First-principles data

| crystal | system | functional | remark | result |
|---|---|---|---|---|
| a single Nb adatom at a B step (with a triangular microfacet) of Ir(111) | - | r²SCAN+rVV10 | - | distance to the nearest Ir atom at the step's foot 2.51 Å; Bader partial charge at the base of the step 1.34 e; magnitude of the Hirshfeld spin moment at the step's foot 0.00 μB |
| pristine monoclinic HfO2(001) | surface O atom (bonded to 2 Hf, and to C of the adsorbate; 0.1 Å above the adsorbate-free surface's top heavy atom; O-Hf 2.41 to 2.43 Å, O-adsorbate C 1.24 Å) beside reacted hexafluorobutadiene (split into C4F4 (on Hf and O) and 2 × F (on Hf)), areal coverage of 0.95 per square nanometer | PBEsol ΔSCF on r²SCAN+rVV10 geometries | its lab check passed, but had no case like this; the surface is metastable, as it has a lower form; other products may be lower; less sure, as electrons probably drifted into a level that the hole pulls down | O 1s core-level binding energy (CLBE, from the surface's pre-adsorption vacuum level, aligned to one measured peak) 539.24 eV; EB(O 1s) − EB(substrate O 1s) 3.06 eV |